Calculated properties

I-42d ZnGeAs2(110) on P-4m2 AlInP2(100) [zincblende (110)] was studied in r2SCAN+rVV10 (remark: not checked against measurements), where its valence band step from AlInP$_2$ to ZnGeAs$_2$ equals 0.71 eV and its conduction band step from AlInP$_2$ to ZnGeAs$_2$ equals -0.50 eV.
Within r2SCAN, AuTi on amorphous Al2O3 (remark: a learned potential made the glass; this method failed a lab check: effective work function on HfO₂) is found to have an effective gate work function φ$_m$,eff of 4.049 eV.
Within dielectric-dependent PBE0, the a-Sc$_{0.8}$Ti$_{0.2}$O$_{1.6}$/ML molybdenum ditelluride insulator-semiconductor interface (remark: a learned potential made the glass; this method failed its lab check) is found to have a theoretical gate dielectric bandgap of 5.536 eV.
Within r2SCAN+rVV10, palladium(111)/SnO2-ended barium stannate (001) (remark: this method failed a lab check: a work of adhesion's change between two substrates) is found to have an interfacial cleavage energy of 1.85 J m-2, an adhesion energy W$_{ad}$ (capped at twice the metal's surface energy) of 1.85 J m-2 and an equilibrium contact angle of 91 degrees.
Within HSE06 + SOC, the junction between ZnTe$_{0.9375}$S$_{0.0625}$ and InSb$_{0.125}$P$_{0.875}$, strained to CdS$_{0.5625}$Se$_{0.4375}$ (110) (remark: this method failed a lab check: barrier for electrons) is found to have a conduction band step from ZnTe0.9375S0.0625 to InSb0.125P0.875 of -1.140 eV.
Within r2SCAN+rVV10, NbRh$_3$(100) (Pm$\bar{3}$m) on magnesium indium sulfide (100) (Fd$\bar{3}$m) (remark: this method failed a lab check: work of separation) is found to have a work of separation (WoS) of 2.56 J m-2.
Within r2SCAN+rVV10 with HSE06 band edges, the TiAlN$_2$(001) (P4/mmm) [rock salt (100)]/SrCaSi(001) (Pnma) interface (remark: this method failed a lab check: a barrier's change between two metals on one substrate) is found to have a barrier height Φ$_{Bn}$ of 0.16 eV and a barrier height Φ$_{Bp}$ of 0.68 eV.
Within r2SCAN+rVV10 with HSE06 band edges, the trinickel phosphide (100) (I$\bar{4}$)/rubidium calcium fluoride (100) (Pm$\bar{3}$m) interface (remark: this method failed a lab check: a barrier's change between two metals on one substrate) is found to have a barrier height Φ$_{Bn}$ of 3.37 eV and a barrier height Φ$_{Bp}$ of 5.35 eV.
Pm-3m MgAu(110) on Imma Zn2SnO4(001) [spinel (100)] was studied in r2SCAN+rVV10 with HSE06 band edges (remark: this method failed a lab check: a barrier's change between two metals on one substrate), where its barrier height Φ$_{Bn}$ equals 0.02 eV and its barrier height Φ$_{Bp}$ equals 2.80 eV.
Within r2SCAN+rVV10, F-43m CdS(110) on P-4m2 InGaAs2(112) [zincblende (110)], fit 2 is found to have an interfacial separation energy per unit area of 1.30 J m-2, a minimum distance across the interface of 2.36 Å and an interface dipole of 0.18 eV.
Within r2SCAN+rVV10 with HSE06 band edges, F-43m InSb(100) on P21/c HfO2(11-1) is found to have a valence band step from HfO$_2$ to InSb of 4.05 eV and a conduction band step from HfO$_2$ to InSb of -1.53 eV.
Within r2SCAN+rVV10, nickel(111) (Fm$\bar{3}$m) on hafnium disulfide (0001) (P$\bar{3}$m1) (remark: this method failed a lab check: work of separation) is found to have a work of separation (WoS) of 1.24 J m-2.
Within r2SCAN+rVV10, copper(111)/Mo-ended dimolybdenum boride (001) is found to have an interfacial cleavage energy of 4.01 J m-2, an adhesion energy W$_{ad}$ (capped at twice the metal's surface energy) of 3.71 J m-2, an equilibrium contact angle of 0 degrees and an interfacial spacing d of 2.22 Å.
titanium carbide (100) (Fm$\bar{3}$m) on zinc rhodium oxide (100) (Fd$\bar{3}$m) was studied in r2SCAN+rVV10, where its minimum interfacial distance equals 1.92 Å and its interface dipole equals -0.65 eV.
molybdenum monocarbide (10$\bar{1}$0) (P$\bar{6}$m2) on sodium yttrium sulfide (10$\bar{1}$4) (R$\bar{3}$m) was studied in r2SCAN+rVV10, where its minimum interfacial distance equals 1.82 Å and its interface dipole equals 1.99 eV.
the Al$_5$C$_3$N(0001) (P6$_3$/mmc)/KNdTe$_2$(0001) (R$\bar{3}$m) heterointerface was studied in r2SCAN+rVV10 with HSE06 band edges (remark: 4f levels left out), where its valence band step from KNdTe$_2$ to Al$_5$C$_3$N equals -2.37 eV and its conduction band step from KNdTe$_2$ to Al$_5$C$_3$N equals -1.65 eV.
Within r2SCAN+rVV10, P-6m2 MoP(10-10) on P42/mnm MgSb2O6(100) is found to have a minimum interfacial distance of 1.57 Å and an interface dipole of -0.82 eV.
BaAgSb(10$\bar{1}$0) (P6$_3$/mmc) on nickel tungstate (010) (P2/c) was studied in r2SCAN+rVV10, where its work of separation (WoS) equals 0.54 J m-2, its minimum interfacial distance equals 2.38 Å and its interface dipole equals -0.66 eV.
Within r2SCAN+rVV10, Pnma Co2Si(001) on Pmc21 ScAlN2(100) [wurtzite (11-20)] is found to have a minimum interfacial distance of 1.82 Å and an interface dipole of 0.33 eV.
a film of titanium trialuminide on β-Ga$_2$O$_3$(001) was studied in r2SCAN with HSE06 band edges (remark: this method failed its lab check), where its barrier height Φ$_{Bn}$ equals -0.03 eV and its barrier height Φ$_{Bp}$ equals 4.22 eV.
Within r2SCAN+rVV10 with HSE06 band edges, the gallium oxide (100) (C2/m)/zinc orthostannate (001) (Imma) [spinel (100)] heterointerface is found to have a valence band step from Zn$_2$SnO$_4$ to Ga$_2$O$_3$ of -1.05 eV and a conduction band step from Zn$_2$SnO$_4$ to Ga$_2$O$_3$ of 0.30 eV.
Within r2SCAN+rVV10, molybdenum(110)/tin monoxide (001) is found to have an interfacial spacing d of 2.40 Å.
yttrium disilicide (103) (I4$_1$/amd) on germanium selenide (100) (Pnma) was studied in r2SCAN+rVV10 (remark: this method failed a lab check: work of separation), where its work of separation (WoS) equals 0.67 J m-2.
Within r2SCAN+rVV10, copper diselenide (101) (Pnnm) on platinum dioxide (110) (Pnnm) is found to have a minimum interfacial distance of 1.85 Å and an interface dipole of -1.98 eV.
gallium(010)/tetragonal zirconia-type zirconia(001) was studied in r2SCAN+rVV10 (remark: this method failed a lab check: a work of adhesion's change between two substrates), where its interfacial cleavage energy equals 0.94 J m-2, its adhesion energy W$_{ad}$ (capped at twice the metal's surface energy) equals 0.94 J m-2 and its equilibrium contact angle equals 107 degrees.
Within r2SCAN+rVV10, rhodium silicide (100) (P2$_1$3) on tellurium trioxide (10$\bar{1}$1) (R$\bar{3}$c) (remark: this method failed a lab check: work of separation) is found to have a work of separation (WoS) of 3.36 J m-2.
Within r2SCAN+rVV10 with HSE06 band edges, PtSTe/titanium nitride bromide bilayer (remark: unreliable, as it has next to no gap) is found to have a conduction band step from TiNBr to PtSTe of 0.860 eV.
Nb$_3$Te(111) (Pm$\bar{3}$n) on potassium lanthanum sulfide (0001) (R$\bar{3}$m) was studied in r2SCAN+rVV10, where its minimum interfacial distance equals 2.62 Å and its interface dipole equals 4.04 eV.
amorphous SiO2/largely crystalline HfO2 with an oxide layer of Tm, at 3.6×10¹⁴ cations/cm² was studied in r2SCAN with HSE06's opening (remark: a learned potential made the glass; this method failed its lab check; 4f levels left out), where its theoretical E$_g$(slab) equals 5.005 eV.
Within r2SCAN+rVV10, Cmcm LaRh(010) on P-421m BaS3(100) is found to have a minimum interfacial distance of 2.28 Å and an interface dipole of -1.47 eV.
P63/mmc InSe(0001) on Fm-3m YN(100) was studied in r2SCAN+rVV10 with HSE06 band edges, where its valence band step from YN to InSe equals -1.02 eV and its conduction band step from YN to InSe equals -0.96 eV.
Within r2SCAN+rVV10, FeNi$_3$(111) (Pm$\bar{3}$m) on antimony telluride (0001) (R$\bar{3}$m) is found to have a minimum interfacial distance of 2.57 Å and an interface dipole of 0.81 eV.